Calculated properties

* Ti₂₉N₃₀ (space group P1̄): DFT-r2SCAN density 5.31 g/cm³, energy above competing phases -2 meV/atom, cohesive energy 6.66 eV/atom, states at Fermi level 0.37 per eV per atom
* NiTh(BO₃)₂ (space group R3̄), neutral V_O center: r2SCAN+U change of the net moment by a vacancy 2 μB
* BaSn₂O₅(001) slab (space group P1̄): G0W0@r2SCAN, with the vacuum from r2SCAN ionisation energy by G0W0 5.48 eV, electron affinity by G0W0 0.60 eV
* Zr₃₀BeIn₄CBi₁₈ (space group P31m): DFT (LDA) volume 21.4 Å³ per atom
* Co₃B (tricobalt boride) (space group I4̄): DFT-r2SCAN net magnetic moment 1.13 μB per atom [experiment: Co3B (Pnma): saturation moment per atom = 0.84 μB (printed per 3d atom)]
* Li₄Sr₂SbTe₂Br (space group P3m1): r2SCAN+rVV10 net magnetic moment 0.00 μB per atom
* LiAgP₂S₆ (space group C2/m): r2SCAN+rVV10 bulk modulus 26 GPa
* LiZn6IO4F12 (space group Pmmm): r2SCAN+rVV10 density 5.00 g/cm³, energy above competing phases 72 meV/atom, cohesive energy 3.60 eV/atom
* Hg₃ZnS₄ (space group P4̄3m): r2SCAN+rVV10 bulk modulus 66 GPa
* In₂AlN₃ (space group Cmc2₁): r2SCAN+rVV10 bulk modulus 166 GPa
* Ca3Al2Ge3O12 (space group Ia-3d): DFT-PBEsol volume 11.1 Å³ per atom
* Ba₂Al₅As₅ (space group P3m1): DFT-r2SCAN volume 25.8 Å³ per atom
* CuAl2Cr3S8 (space group R3m), (11-20) surface: DFT-r2SCAN adsorption energy of whole H2 in r2SCAN -0.18 eV
* AgI (silver monoiodide) (space group Fm3̄m): r2SCAN+rVV10 formation energy -0.26 eV per atom [experiment: AgI (hexagonal, P63mc): formation enthalpy = -62 kJ/mol (298 K)]
* W₃₅C₃₇(102) slab (space group Amm2): DFT-r2SCAN surface energy 3.76 J/m²
* CsScHf₃N₅ (space group C2/m): r2SCAN+rVV10 bulk modulus 49 GPa
* Na₃TlLa₄Se₈ (space group R3̄m): DFT-r2SCAN binding energy of a hydrogen-like donor 64.2 meV, orbital radius of a hydrogen-like donor 7.5 Å, binding energy of a hydrogen-like acceptor 28.6 meV, orbital radius of a hydrogen-like acceptor 16.1 Å, static permittivity that screens a point charge 15.7
* BaZr₄N₆ (space group P2/c): DFT-r2SCAN bulk modulus 138 GPa
* NaCaPd₆ (space group P4/mmm): DFT-r2SCAN formation energy -0.27 eV per atom
* LiCuO₂(100) slab (space group P1̄): r2SCAN+U+rVV10 ionization potential 6.20 eV
* TaNb₂Ge₆ (space group C222): DFT-r2SCAN formation energy -0.28 eV per atom
* VPtB₃ (space group Cmcm): DFT-PBEsol volume 8.9 Å³ per atom
* Sr4PtTi3O12 (space group P4/mnc): DFT-r2SCAN volume 12.0 Å³ per atom
* Sc₂IF₅ (space group Cmmm): DD-RSH-CAM with spin-orbit coupling theoretical band gap 5.92 eV